Simulation summary

[r²SCAN] trigonal AlLi2Pd3 in P-3m1, #164: L* value = 84, CIELAB a* (+ red, − green) = 0.00, CIE 1976 b* coordinate = 5, CIELAB chroma C* = 5